First-principles data

We ran CCSD(T)//ωB97X-D3(BJ) on the gas-phase diatomic SeF dissociating to Se + F (remark: not checked against measurements) and found that its bond dissociation energy at 0 K is 3.36 eV.
When an In atom (bonded to 6 O; 3.17 Å from the defect) at interstitial H (charge -1; as H on metal; nearest metals In at 1.8 Å, In at 1.8 Å, In at 3.2 Å, In at 3.3 Å and In at 3.5 Å) in amorphous In-Ga-Zn oxide (In:Ga:Zn = 10:1:1) is calculated with LAK on r²SCAN geometries (remark: such values missed their lab check, which had only other elements; a learned potential made the glass; usually not the lowest form at this charge; includes a lasting rearrangement of the glass; the sign means little, as η is near 1), the quadrupole coupling C_Q of ¹¹⁵In is -112 MHz.
We ran r²SCAN with HSE06 band edges + a polaron self-interaction correction on a Cd atom occupying a Ga lattice site (CdGa) in ZnInGaO₄ (space group R3m) (under the most favourable growth conditions for the dopant, Δμ_Cd = -1.54 eV and Δμ_Ga = -3.76 eV relative to the elemental phases) (remark: not converged with the cell's size; not checked against measurements) and found that its formation energy with Fermi level at valence band top (charge 0) is 1.96 eV.
When the reaction O-H* + MoO2Cl2 → O-MoO2Cl* + HCl at a full inhibitor layer of acetylacetone (enol) (bound by Hacac + OH* → C5H7O2* + H2O; 3.0 per nm²) on hydroxylated monoclinic ZrO₂(1̄11) facet bearing 4.5 bridging OH groups per square nanometer (supercell area 1.33 nm², p_gas = 10 Pa) is calculated with transition-state theory on r²SCAN+rVV10 (remark: not checked against measurements; with estimated vibrations), the log10 of the rate constant of desorption of the gaseous product in s⁻¹ (400 °C) is 11.6 and the log10 of the reaction probability per collision (400 °C) is -7.6.
When the transition state of the gas-phase ligand exchange Ir(acac)(CO)2 + Al(C2H5)3 → Ir(C2H5)(CO)2 + Al(C2H5)2(acac) (singlet path; acac: acetylacetonate) is calculated with ωB97X-D3(BJ), the magnitude of the imaginary frequency is 108 cm-1 and the total Hirshfeld charge on the first reactant's atoms is 0.23 e.
When a single HF molecule on pristine free-standing 2D SiO₂ (hexagonal bilayer) (at the bottom of the physisorption potential well) is calculated with r²SCAN+rVV10, the distance of its centre of mass from the sheet's mid-plane is 3.77 Å, the angle between the line from the molecule's F to its H and the normal that points away from the sheet is 117 degrees, the Bader charge of the molecule is -0.03 e, the shortest distance from the molecule's H to the sheet's O is 1.86 Å, the F-H bond length in the molecule is 0.939 Å and the largest displacement of an atom of the sheet is 0.17 Å.
When the gas-phase reaction SiO → O + Si is calculated with CCSD(T)//PBE0-D3(BJ) (remark: not checked against measurements), the reaction enthalpy at 298 K is 781.4 kJ/mol.
When the gas-phase reaction Ga(NMe2)3 → Ga(NMe2)2 + NMe2 is calculated with ωB97M-V//PBE0-D3(BJ) (remark: not checked against measurements), the bond dissociation enthalpy at 298 K is 309.8 kJ/mol, the Gibbs energy of reaction at 298 K and 1 bar is 249 kJ/mol, the Gibbs energy of reaction at 500 K and 1 bar is 207 kJ/mol and the Gibbs energy of reaction at 700 K and 1 bar is 166 kJ/mol.
When the surface reaction Si(CH₃)₂(OC(CH₃)(CHC(CH₃)(O)))(ads) → Si(CH₃)(OC(CH₃)(CHC(CH₃)(O)))(ads) + CH₃(ads) on Mo(110) is calculated with rev-vdW-DF2, the Si-C distance in the transition state (breaking bond) is 2.26 Å, the magnitude of the transition state's imaginary frequency (rigid slab) is 274 cm-1, the net Bader charge on the adsorbate in the transition state is -1.72 e and the zero-point correction to the forward barrier is -0.05 eV.
When the reaction SiH3(g) + Cl* → SiH3Cl(g) (abstraction by a radical) at a surface Si atom on chlorine-passivated silicon (111) surface (cell area 1.15 nm²) is calculated with RPBE//r²SCAN+rVV10 (remark: not checked against measurements), the adsorption energy before reaction (negative if bound) is 0.06 eV, the reaction energy (from the separated reactants to the separated products) is -0.81 eV, the reaction energy (from the separated reactants to the adsorbed products, before desorption) is -0.67 eV and the desorption energy of the gaseous product is -0.14 eV.
When an N atom (in C6H18N3Si; bonded to 2 C and Si, and to Rh of the surface; one of 2 alike) of reacted SiH(NMe2)3 (split into C6H18N3Si (on Rh) and H (on Rh)) on bare Rh(111) surface (adsorbed at a surface density of 1.01 × 10¹⁴ per cm²) is calculated with PBEsol ΔSCF on r²SCAN+rVV10 geometries (remark: its lab check passed, but had no case like this; other products may be lower), the core-level N 1s binding energy (from the Fermi level, calibrated to one measured line) is 399.09 eV.
We ran HSE06 on r²SCAN geometries on Ni on Ga's site at the threading edge (a-type) dislocation in GaN (space group P6₃mc) (Burgers vector 1/3⟨11-20⟩, line along [0001], glide plane (1-100), core structure: 5/7 ring, one defect per 10.4 Å of line) (remark: not checked against measurements) and found that its most stable charge state (at the core, Fermi level 51% of the way up the gap) is 1 e, its most stable charge state (in the bulk, Fermi level 51% of the way up the gap) is 0.00 e, its transition level above the bulk valence band (+1/0, at the core) is 1.68 eV and its transition level above the bulk valence band (0/-1, in the bulk) is 1.67 eV.
We ran r²SCAN-D4//ωB97X-D3(BJ) on gaseous MnI3 (name: manganese triiodide) (remark: not checked against measurements; probably a little low, as the bonds to iodine come out too short) and found that its vertical electron affinity is 3.15 eV.
When the aqueous cleavage of the Si-O bond of SiF2-O in the ring SiF2O(SiH2O)3 (a cluster model of SiO2) by HF2⁻ (3 further explicit waters, etchant at 1 mol/L, associative path) is calculated with ωB97M-V/C-PCM//B3LYP-D4 (remark: this method missed its lab check; the change with temperature is unreliable), the log10 of the Eyring rate per bond in s⁻¹ (80 °C, 1 mol/L of etchant) is 7.3.
When the reaction Ru(C6H6)(chd) → Ru(C6H6)* + chd (Ru(C6H6)(chd) = (benzene)(1,3-cyclohexadiene)ruthenium) on amorphous Ta2O5 with 4.7 OH per nm² (1.27 nm² cell, gas at 10 Pa) is calculated with transition-state theory on ωB97M-V//r²SCAN+rVV10 (remark: r2SCAN+rVV10 missed its lab check on sticking probabilities; a lower path may exist; one patch of a glass that a learned potential made; the saddle may be that of another motion; the slab has a lower form; with estimated vibrations), the log10 of the net rate per site in s⁻¹, ignoring competing reactions (150 °C) is -15.7, the log10 of the net rate per site in s⁻¹, ignoring competing reactions (250 °C) is -12.3, the log10 of the net rate per site in s⁻¹, ignoring competing reactions (350 °C) is -10.6 and the log10 of the net rate per site in s⁻¹, ignoring competing reactions (450 °C) is -9.3.
When the reaction HfCp2Cl2 → Hf(C5H5)2Cl* + Cl* (HfCp2Cl2 = dichlorobis(cyclopentadienyl)hafnium) at a full inhibitor layer of (dimethylamino)trimethylsilane (bound by SiMe3(NMe2) → SiC5H14N* + ½ H2; 2.0 per nm²) on pristine W(110) (supercell area 1.48 nm², p_gas = 10 Pa) is calculated with transition-state theory on r²SCAN+rVV10 (remark: not checked against measurements; a product has no bond to the surface, and might desorb; its electronic state is in doubt; the inhibitors move aside, over an unknown barrier; the product can fall back, so it assumes a further step that takes 1 s; with estimated vibrations), the log10 of the net rate per site in s⁻¹, ignoring competing reactions (150 °C) is -12.6, the log10 of the net rate per site in s⁻¹, ignoring competing reactions (250 °C) is -13.0 and the log10 of the net rate per site in s⁻¹, ignoring competing reactions (350 °C) is -13.3.
We ran ωB97M-V//ωB97X-D3(BJ) on gaseous MoOF2⁻ (doublet, anion of: difluorooxomolybdenum) and found that its electronic energy of the quartet relative to the doublet is 0.41 eV.
We ran PBE0-D3(BJ) on r²SCAN+rVV10 geometries on the reaction Si-C + HF → Si-F + H-C of one molecule with one Si-C bond in hydrogenated amorphous SiC with 42 atomic percent hydrogen (simulated as Si₄₀C₄₄H₆₀) (at one 1.9 Å bond chosen for a low-lying TS, where the attacked Si has 4 C neighbors and the leaving C has 4 Si, at 86°, 121° and 122° to the bond) (remark: the glass is a bond-switching model) and found that its calculated gap of the cell at Γ (before the molecule comes) is 4.32 eV, its calculated gap of the cell at Γ (with the molecule beside it, before it reacts) is 4.32 eV, its calculated gap of the cell at Γ (at the transition state) is 4.30 eV and its calculated gap of the cell at Γ (in the product) is 4.21 eV.
We ran r²SCAN-D4//ωB97X-D3(BJ) on the gas-phase reaction e + MoF₄(NH₂) → NH₂⁺ + MoF₄ + 2e (remark: not checked against measurements) and found that its thermochemical threshold energy at 0 K is 14.22 eV.
We ran rev-vdW-DF2 on solid Hf(C9H18NO)3(NMe2) (C9H18NO has SMILES CC(C)(C)N=C([O-])C(C)(C)C) (hypothetical molecular solid isotypic with the zirconium analogue, ordered approximant of a disordered crystal, P21/c, Z(primitive) = 4) and found that its density is 1.393 g/cm³ and its lattice constant along the unique axis is 17.169 Å.
We ran ωB97M-V//ωB97X-D3(BJ) on the gas-phase ion-pair formation e⁻ + InMe2(OPh) → InMe(OPh)⁺ + CH3⁻ + e⁻ (remark: not checked against measurements) and found that its thermochemical threshold energy at 0 K is 9.31 eV.
When Ru cluster with 6 atoms on Ag(111) (unreacted on the surface) is calculated with r²SCAN+rVV10 (remark: this method missed its lab check), the energy of the heaped or upright form less the flat-lying form is -0.46 eV.
We ran r²SCAN+rVV10//rev-vdW-DF2 on the reaction Ru(EtCp)(dmpd)* + O* → Ru(dmpd)* + cyclo[C(CH2CH3)(O)CHCHCHCH]* on Ru(10-15) (dmpd: 2,4-dimethylpentadienyl) (remark: the same calculation in rev-vdW-DF2 missed its lab check; the saddle is only one stage's, and another may be higher; a lower path, on which other bonds change too, may exist; the barrier may be far too high, as the path may not begin at the reactant's lowest pose; DFT didn't follow the whole path) and found that its activation barrier from the separately adsorbed reactants is 2.92 eV.
We ran ωB97X-D3(BJ) on the gas-phase insertion TaF5 + SiCl2 → Ta(SiCl2F)F4 and found that its Ta-F distance (reacting bond in the first reactant) is 1.85 Å, its Ta-F Mayer bond order (reacting bond in the first reactant) is 1.07 and its Hirshfeld charge on the Ta in the first reactant is 1.04 e.
When a free-standing (101) slab of polar orthorhombic (Pca21) HfO₂ with 8 cation layers (polar c axis, 1×2 supercell, 1 F⁻ adsorbed on the positive surface and as many O replaced by F on the negative surface per 73 Å² cell) is calculated with r²SCAN on r²SCAN+rVV10 geometries (remark: not checked against measurements; includes the effect of the field from its faces' net charge), the excess energy per surface area (mean of both faces, relative to the crystal and free HF and H2O at 0 K) is 1.549 J/m², the energy relative to the bulk monoclinic (P21/c) phase and free HF and H2O at 0 K is 501.5 meV per cation and the energy change from the bare film (per pair of charges put on the faces, taking up HF and giving off H2O, negative if favorable) is -4.993 eV.
When the Mg-N pair (MgGa–NO) in β-Ga₂O₃ (lowest formation energy configuration for each q) is calculated with r2SCAN (remark: not checked against measurements), the relaxation volume (charge +3, Fermi level at the valence band top) is 11.2 Å³ and the relaxation volume (charge +3, Fermi level at the conduction band bottom) is 32.9 Å³.
We ran PW6B95-D3(BJ)//ωB97X-D3(BJ) on the protonolysis reaction TiCl₄ + (CH₃)₃CNH₂ → Ti((CH₃)₃CNH)Cl₃ + HCl in the gas phase (remark: the same calculation in ωB97M-V missed its lab check on transition metals' reaction enthalpies) and found that its reaction enthalpy at 298 K is 35.9 kJ/mol.
When a neutral Zn atom interacting with a neutral Nb atom in vacuum (state: lowest found, energy reference: free atoms) is calculated with scalar-relativistic r²SCAN (remark: not checked against measurements), the interaction energy (2.2 Å apart) is 0.218 eV, the interaction energy (2.4 Å apart) is -0.316 eV and the interaction energy (2.6 Å apart) is -0.547 eV.
We ran r²SCAN+rVV10 on orthorhombic antipolar ZrO₂ (space group No. 61, Pbca) containing barium on 3.12% of its cation sites and charge-balancing oxygen vacancies on 1.56% of its O sites (+2% biaxial strain relative to the polar phase's (001) plane, lowest-energy orientation for this phase, one Zr₃₁BaO₆₃ SQS cell) and found that its effective coordination number of Ba is 7.3, its mean bond length of Ba is 2.649 Å, its effective coordination number of Zr is 6.6, its mean bond length of Zr is 2.155 Å, its effective coordination number of O is 3.3 and its mean bond length of O is 2.154 Å.
We ran PBEsol (partly with r²SCAN force constants) + T-matrix and Boltzmann transport on interstitial F (Fᵢ) in ZnO (q = -1, w/o free-carrier scattering, directional avg.) (remark: the same calculation in r2SCAN missed its lab check on dopants that give free carriers; the defect's scattering is probably a little low) and found that its threshold defect concentration (lowering the lattice thermal conductivity at 300 K by 10%) is 3.6e+19 cm⁻³ and its threshold defect concentration (lowering the lattice thermal conductivity at 300 K by 50%) is 4.7e+20 cm⁻³.
When missing O atom with F added, near the boundary of amorphous Al₂O₃ on amorphous InGaZnO₄ (a-Al₂O₃ side of interface 1, d = 5.1 Å) is calculated with HSE06 (remark: one site in one model; shallow levels aren't counted), the stable charge across the gap of amorphous InGaZnO4 is 1 e.
When Me-amd* + BH₂* formation from BH₂N(C(CH₃)(NCH₃))(CH₃)* on a (111)-oriented Ir surface (Me-amd: N,N'-dimethylacetamidinate) is calculated with harmonic transition-state theory on r²SCAN+rVV10//rev-vdW-DF2 (remark: the same calculation in rev-vdW-DF2 missed its lab check on barriers; only an estimate, as no saddle converged; further bonds break past the saddle), the log10 of the backward rate constant in s⁻¹ (300 °C, per site at unit coverages) is 6.1 and the log10 of the reaction probability per collision from the gas (300 °C) is 0.0.